DFT results

At the r²SCAN+rVV10 level, one Ne atom in porous organosilicate glass (SiCOH) with two methyl groups to three Si (modelled as Si27C18O45H54) (at one cell's lowest site, centred 3 Å from the nearest atom of the undisturbed glass, closest contact Ne to H 2.99 Å, at rest) (remark: the glass is a bond-switching model) shows a Bader charge of Ne of -0.01 e, a largest displacement of an atom of the glass of 0.03 Å and a strain energy of the glass of 0.00 eV. At the PBE0-D3(BJ)/SMD//B3LYP-D4 level, H₃O⁺-mediated In–P bond hydrolysis in InCl₂(H₂O)–PH₂ (InP cluster model) in aqueous solution (3 further explicit waters, etchant at 1 mol/L, hydrolysis) (remark: this method missed its lab check; the metal has fewer neighbors than in many solids, so may react far more easily than its film; the metal may hold too few waters; ωB97M-V's barriers on metals are below measured ones) shows a Gibbs energy barrier at 25 °C (largest rise from the reactants or any minimum reached first) of 62.2 kJ/mol and a log10 of the Eyring rate per bond in s⁻¹ (25 °C, 1 mol/L of etchant) of 1.9. According to PBE0-D3(BJ)//ωB97X-D3(BJ), the gas-phase dissociative ionization e⁻ + GeH2(tBu) → GeH(tBu) + H⁺ + 2 e⁻ (remark: not checked against measurements) has a thermochemical threshold energy at 0 K of 16.07 eV. At the HSE06 on r²SCAN geometries level, a Ga atom (bonded to 4 O; 3.28 Å from the defect) at interstitial H (charge +1; as a hydroxyl; nearest metals Zn at 2.5 Å, In at 2.8 Å, In at 2.8 Å, Ga at 3.0 Å and In at 3.1 Å) in amorphous InGaZnO4 (cooled at 270 K/ps) (remark: such values missed their lab check; a learned potential made the glass) shows a quadrupole coupling C_Q of ⁷¹Ga of 19.6 MHz. At the DFT-r2SCAN level, the bound F–vacancy pair, with the vacancy on the Ti site, in TiSi in Pnma, #62 (F next to 3 Ti and 3 Si) (remark: rough, from a coarse k-mesh) shows a relaxation volume of 4.2 Å³. According to RPBE//r²SCAN+rVV10, the reaction Cu(py)* + pyridine(g) → Cu(py)2* (py = pyridine) at a top Cu atom (originally bonded to 4 Cl) on CuCl₂(001) (1.67 nm² cell) (remark: not checked against measurements; a lower magnetic state may exist; a state may be metastable; its electronic state is in doubt) has a reaction energy of the ligand's uptake of 0.04 eV. According to harmonic transition-state theory on optB88-vdW//rev-vdW-DF2, the surface reaction MoNCl₄(ads) → MoNCl₃(ads) + Cl(ads) on the Mo/N-terminated (001) plane of β-Mo₂N (remark: the same calculation in rev-vdW-DF2 missed its lab check on barriers) has a log10 of the forward rate constant in s⁻¹ (200 °C) of 5.2, a log10 of the forward rate constant in s⁻¹ (300 °C) of 6.4, a log10 of the forward rate constant in s⁻¹ (400 °C) of 7.3 and a log10 of the backward rate constant in s⁻¹ (300 °C, per site at unit coverages) of -2.9. According to r²SCAN+rVV10, a free-standing (010) film of 6 cation layers cut from polar orthorhombic (Pca21) ZrO2 (polar axis c, with 1 × (O replaced by 2 F) on each face per 27 Å² cell) (remark: not checked against measurements) has a surface stress along the cell's 5.08 Å edge (positive if tensile) of -1.21 N/m, a surface stress perpendicular to the cell's 5.08 Å edge (positive if tensile) of 0.96 N/m and a magnitude of the shear surface stress along the cell's 5.08 Å edge of 0.00 N/m. According to DFT-r2SCAN, Al at N's lattice site in an m-HfO₂(010) stack between TiN(001) electrodes, excess O 3.7 nm⁻² (2.4 Å from the electrode's outer plane at interface 1, at a site bonded to 5 Ti, 9.4×10¹³ per cm²) (remark: one site in one model; the defect moves or rebonds away from this site; includes a wider rearrangement of the stack; only its sign was checked against measurements) has a shift of the electron barrier (positive if the effective work function rises) of -0.04 eV. At the DFT-r2SCAN level, a freestanding 0.62-nm-diameter nanowire oriented along the [0001] direction of TaN in P6̄m2, #187 (8 atoms per repeat, as Ta4N4, 300 K, current along the wire, by projection on atomic spheres) (remark: partly reconstructed from the ideal cut; magnetic here, unlike the bulk, perhaps spuriously) shows a share of the ballistic conductance (on the undercoordinated atoms) of 69.0 %. According to RPBE on rescaled r²SCAN geometries (VASP), Se_Al at the ISF on the (111) plane in Al in Fm3̄m, #225 (remark: not checked against measurements; a lower structure may be missing) has a segregation energy (on the site nearest the fault plane, negative if bound) of -0.133 eV. According to r²SCAN+rVV10//rev-vdW-DF2, the elementary step CH₃CH₂CH₃* → CH₃CH₂CH₂* + H* on Si-terminated MoSi₂(101̄1) (hexagonal phase) (remark: not checked against measurements) has a reaction energy (each species adsorbed separately) of -0.48 eV. According to harmonic transition-state theory on RPBE//rev-vdW-DF2, the dissociation of adsorbed SiH into adsorbed H and Si on Cu(111) has a log10 of the forward rate constant in s⁻¹ (200 °C) of 7.9, a log10 of the forward rate constant in s⁻¹ (300 °C) of 8.8, a log10 of the forward rate constant in s⁻¹ (400 °C) of 9.4 and a log10 of the backward rate constant in s⁻¹ (300 °C, per site at unit coverages) of 11.5. At the DFT-PBEsol level, rutile TiO2 with 4 Ta for Ti and 1 Ti vacancy in 16 formula units (lowest arrangement found, stress-free, space group C2, the ideal rutile cell's axes a ≤ b) (remark: not checked against measurements; the rutile cell can't hold a distortion that may lower it; functionals disagree on whether it's polar; the cell is polar, so this may be a frozen ferroelectric's response; undoped rutile TiO2 comes out much too soft; includes local shifts around the defects) shows an ionic polarization from formal charges of 4.9 μC/cm². According to HISS, N on O's site near the interface of amorphous HfO2 on amorphous In3GaZn2O8 (6.4 Å into the amorphous In3GaZn2O8 from interface 1) (remark: one site in one model; a metastable level in HSE06; the glass itself may hold the carrier; includes a wider rearrangement of the stack; the same calculation in HSE06 missed its lab check) has a transition level above valence band of amorphous In3GaZn2O8 (+2/+1) of 3.04 eV. At the r²SCAN with HSE06 band edges + a polaron self-interaction correction level, Ca_Y in cubic Y₂O₃ (on the 8a site with 6 O neighbours at a mean 2.28 Å) (remark: the host's gap may be too narrow; this method missed its lab check) shows a transition level above valence band (0/-1) of 1.00 eV and a transition level below conduction band (0/-1) of 4.65 eV. According to RPBE//rev-vdW-DF2, the (101̄2) surface of TaSi₂ in P6₄22, #181 (outer planes as cut: TaSi/Ta/TaSi/Si at depths of 0.0/0.5/0.9/1.3 Å) (remark: not checked against measurements) has a surface energy (at mid-range chemical potentials) of 2.7 J/m². According to PBE0-D3(BJ)//ωB97X-D3(BJ), gaseous SiH3(hmds) (name: (bis(trimethylsilyl)amino)silane) (remark: not checked against measurements) has a vertical ionization energy of 8.50 eV and an adiabatic ionization energy of 8.09 eV. At the PBE0-D3(BJ) level, the gas-phase reaction SnMe3(nBu) → SnHMe3 + C4H8 (C4H8: 1-butene) shows a magnitude of the transition state's imaginary frequency of 811 cm-1, a C-H distance in the transition state (breaking bond) of 1.800 Å, a Sn-C distance in the transition state (breaking bond) of 2.483 Å and a Sn-H distance in the transition state (forming bond) of 1.933 Å. According to r²SCAN + one-dimensional multiphonon theory with HSE06 coupling, interstitial Au in monoclinic HfO2 in P21/c (net spin 1 μB at charge +2 and 0 μB at charge +1) (remark: one charge is never the lowest (negative U); one vibration describes it poorly; the host also self-traps holes; such values missed their lab check badly, and real capture can be far faster) has a direct multiphonon capture cross-section at 300 K (hole capture at charge +1) of 9.4e-18 cm². At the r²SCAN+rVV10 level, a shorted capacitor of polar (Pca21) HfO2 (001) between Ru(0001) electrodes (8 cation planes thick, hcp Ru strained to fit the film, abrupt single-domain model, polarization counted from cubic fluorite) (remark: the same calculation in HSE06 missed its lab check; the electrode is strained by up to 6.4%) shows an electron barrier (interface that the polarization points away from) of 2.48 eV, an electron barrier (interface that the polarization points toward) of 2.70 eV, a hole barrier (interface that the polarization points away from) of 2.51 eV and a hole barrier (interface that the polarization points toward) of 2.29 eV. At the ωB97M-V/C-PCM//B3LYP-D4 level, the aqueous Ti(OH)₃-OTi(OH)₃ + H₂O₂ reaction (Ti–O cleaved, etchant O–O bond preserved, TiO₂ cluster model) (3 further explicit waters, etchant at 1 mol/L, a path on which the metal first binds the new group) (remark: this method missed its lab check; includes the metal's uptake of water; the metal may hold too few waters; forms with a further bridge, which can be much lower, were left out) shows a Gibbs energy of the reactant complex relative to the separated reactants (25 °C) of 6.8 kJ/mol, a Gibbs energy of the first transition state relative to the separated reactants (Ti-O forms, 25 °C) of 15.4 kJ/mol, a Gibbs energy of the first intermediate relative to the separated reactants (with the bond whole and a new group other than water on the metal, 25 °C) of 7.9 kJ/mol, a Gibbs energy of the second transition state relative to the separated reactants (2 H transfers, 25 °C) of 54.8 kJ/mol, a Gibbs energy of the second intermediate relative to the separated reactants (with the bond whole and a new group other than water on the metal, 25 °C) of -12.3 kJ/mol and a Gibbs energy of the third transition state relative to the separated reactants (Ti-O forms and H transfer, 25 °C) of 3.6 kJ/mol. At the r²SCAN+rVV10 level, the etch step (*Si)GeH3 + HF(g) + H2O(g) → *SiH + GeH3F(g) + H2O(g) (HF breaking the last Ge-Si back bond, with H2O as the proton's relay) on Si(111) surface with each topmost Si atom bonded to one H atom (1.15 nm² cell) (remark: this method missed its lab check on barriers; the saddle covers only part of the step) shows an activation barrier (from the adsorbed state) of 1.92 eV, a transition-state energy (relative to the separated reactants) of 1.18 eV and a reverse barrier (from the adsorbed products) of 1.67 eV. According to rev-vdW-DF2, CHOH(a) → CH(a) + OH(a), Al₃Sc(111), Al/Sc termination (remark: not checked against measurements) has a reaction energy (each species adsorbed separately) of -1.37 eV.